DFT results

When a ferroelectric o-phase (Pca21) HfO<sub>2</sub> (001) layer between two grounded Nb-terminated NbN (111) contacts (t<sub>FE</sub> = 8 cation layers, B1-NbN strained to the FE lattice, abrupt monodomain model, P vs. cubic fluorite) is calculated with PBEsol with a finer k-mesh on r2SCAN+rVV10 geometries (remark: the same calculation in r2SCAN+rVV10 missed its lab check; includes any change in the interface's bonding), the change in the electron barrier on polarization switching (pointing away from the electrode minus toward it) is -0.61 eV.
We ran transition-state theory on HSE06-D3(BJ)//r2SCAN+rVV10 on SiHCl3 adsorbed on clean p(2×2)-reconstructed Si(100) surface with asymmetric dimers (at a gas pressure of 10 Pa, in a 1.18 nm² simulation cell) (remark: not checked against measurements) and found that its log10 of the equilibrium fractional coverage by the intact molecule, ignoring reactions (250 °C) is -6.7.
When an O atom (bonded to 1 In and 2 Ga; 2.79 Å from the defect) at interstitial H (charge -1; as H on metal; nearest metals Ga at 1.6 Å, Ga at 2.0 Å, Ga at 2.4 Å, In at 3.1 Å and Ga at 3.2 Å) in amorphous InGaO_x (In/Ga = 1/5) is calculated with DFT-r2SCAN (remark: such values missed their lab check; a learned potential made the glass; usually not the lowest form at this charge; the sign means little, as η is near 1), the quadrupole coupling C_Q of ¹⁷O is 5.07 MHz and the field-gradient asymmetry η is 0.90.
We ran DFT-r2SCAN on a Ga atom (bonded to 5 O; 3.77 Å from the defect) at an O vacancy holding one H (charge +1; as H on metal; the missing O was bonded to 4 Ga; nearest metals Ga at 1.8 Å, Ga at 2.0 Å, Ga at 2.2 Å, Ga at 2.2 Å and Ga at 3.3 Å) in amorphous InGaO_x (In/Ga = 1/2) (remark: not checked against measurements; a learned potential made the glass; without the cell's charged background, about 0.2 eV higher per unit of positive charge; with the core hole its sign may differ) and found that its initial-state Ga 1s binding-energy shift (relative to its element's mean in the defect-free film) is 0.02 eV and its initial-state Ga 1s binding-energy shift (relative to the same atom without the defect) is 0.04 eV.
When a Si atom (bonded to 1 H at 1.47 Å and 3 C at 1.88 to 1.89 Å; 0.8 Å into the 4H-SiC from the interface at the Si face (0001) of 4H-SiC) in a stack of SiO2 on the polar faces of 4H-SiC (model 2) is calculated with r2SCAN ΔSCF on HSE06 geometries (remark: atoms' shifts narrowly missed their lab check; one small model of the interface; the frozen core made Si's shifts 12% too large in test molecules), the core-level Si 2p binding-energy shift (relative to the mean line inside the 4H-SiC) is -0.23 eV.
When the gas-phase dissociative electron attachment e⁻ + AlCl2(OSiMe3) → AlCl(OSiMe3) + Cl⁻ is calculated with B2GP-PLYP-D3(BJ)//ωB97X-D3(BJ) (remark: not checked against measurements), the thermochemical threshold energy at 0 K is 1.46 eV.
When a Ga atom (neighbours O at 1.82, 1.83, 1.84 and 1.85 Å; nearest metal Ga at 2.99 Å; 3.81 Å from the defect) at interstitial H (charge +1; as a hydroxyl; nearest metals Zn at 2.3 Å, Zn at 2.6 Å, Zn at 2.6 Å, In at 2.7 Å and In at 2.8 Å) in amorphous In-Ga-Zn oxide (In:Ga:Zn = 1:1:2) is calculated with DFT-r2SCAN (remark: such values missed their lab check; a learned potential made the glass), the quadrupole coupling C_Q of ⁷¹Ga is 6.9 MHz and the field-gradient asymmetry η is 0.71.
When the second transition state in the aqueous cleavage of the Hf-O bond of Hf(OH)3-OSi(OH)3 (a cluster model of a silicate of Hf) by HF with H3O⁺ (3 further explicit waters, etchant at 1 mol/L, its parts already together, a path on which the metal first binds the new group; at this point: H transfer) is calculated with ωB97M-V/SMD//B3LYP-D4, the Hf-O Wiberg bond order (bond to the leaving group) is 0.41, the intrinsic atomic orbital charge on the central Hf is 1.83 e and the intrinsic atomic orbital charge on the leaving O is -0.92 e.
When LuCl⁻ → Cl⁻ + Lu (gas phase) is calculated with ωB97M-V//ωB97X-D3(BJ) (remark: not checked against measurements; includes a large, rough spin-orbit shift; an atom's spin-orbit lowering may be too small; more diffuse functions might bind the anion more), the dissociation energy at 0 K is 2.24 eV.
When Cu adatom (single) on Cu(100), top layer Cu_3Au in composition is calculated with RPBE (remark: the same calculation in r2SCAN+rVV10 missed its lab check on metal adatoms; the added element's arrangement is assumed), the adsorption energy from the free atom (negative if bound) is -2.385 eV.
We ran r2SCAN with a full core hole on an O atom (neighbours Ga at 1.87 Å (which has 5 O), In at 2.09 Å (4 O), In at 2.19 Å (5 O); 1.52 Å from the defect) at an O vacancy (charge +2; the missing O was bonded to 2 In, 1 Ga and 1 Zn; nearest metals In at 2.1 Å, Zn at 2.4 Å, Ga at 2.4 Å, In at 2.7 Å and In at 3.5 Å) in a-InGaZnO (In:Ga:Zn = 2:1:1) (spectral broadening 1 eV, measured ZnO peak used as the energy calibration standard) (remark: such values missed their lab check; a learned potential made the glass; the structure isn't a minimum in HSE06) and found that its onset of the O K-edge absorption (where the cross-section reaches 0.25 Mb) is 531.75 eV, its centroid of the O K-edge absorption (over 528 to 548 eV) is 538.63 eV, its peak energy of the O K-edge absorption (1st of 4 peaks) is 533.8 eV, its peak energy of the O K-edge absorption (2nd of 4 peaks) is 537.1 eV, its peak energy of the O K-edge absorption (3rd of 4 peaks) is 539.2 eV and its peak energy of the O K-edge absorption (4th of 4 peaks) is 544.3 eV.
When [InF(H<sub>2</sub>O)<sub>5</sub>]²⁺ + F⁻ = [InF<sub>2</sub>(H<sub>2</sub>O)<sub>4</sub>]⁺ + H<sub>2</sub>O in aqueous solution is calculated with ωB97M-V/SMD//B3LYP-D4 with 12 explicit outer waters plus a DLPNO-CCSD(T) correction found without them (remark: the same calculation in ωB97M-V/SMD missed its lab check; the method's mean absolute error on like measurements is 2.3 log units), the log10 of the binding constant at 25 °C is 6.1.
When the reaction CH3O3S* + H2 → MeSO3H + H* at a full inhibitor layer of methanesulfonic acid (bound by MeSO3H → CH3SO3* + ½ H2; 6.1 per nm²) on bare (110) face of tungsten (in-plane cell area 1.48 nm²) is calculated with optB88-vdW//r2SCAN+rVV10 (remark: r2SCAN+rVV10 missed its lab check on layers' densities and losses), the reaction energy (from the separated reactants to the adsorbed products) is 0.68 eV, the reaction energy (from the separated reactants to the separated products) is 1.34 eV and the desorption energy of the gaseous product is 0.66 eV.
We ran r2SCAN ΔSCF on the tin–vacancy complex (Sn<sub>Si</sub>–V<sub>Si</sub>) in α-quartz silicon dioxide (charge 0, atom: O with 2 O at 1.44 to 1.48 Å, part of the defect) (remark: such values missed their lab check; less sure, as charge may have moved towards the hole) and found that its core-level O 1s binding-energy shift (relative to the perfect crystal) is 3.68 eV and its final-state (screening) part of the O 1s shift (relative to the perfect crystal) is -1.32 eV.
When an adatom of S on free-standing monolayer SnS (puckered) is calculated with dielectric-dependent range-separated hybrid r2SCAN (remark: an unsure charge correction; such values missed their lab check), the transition level above valence band (+2/0) is 0.51 eV, the transition level below conduction band (+2/0) is 2.57 eV and the transition level relative to the vacuum level (+2/0) is -5.16 eV.
When the isolated neutral P–Rh diatomic system (lowest state identified, spin-unrestricted SCF) is calculated with scalar-relativistic MP2 (remark: unlike r2SCAN's), the net number of unpaired spins (0.7 Å apart) is 0.00, the net number of unpaired spins (1.3 Å apart) is 0.00 and the net number of unpaired spins (2 Å apart) is 0.00.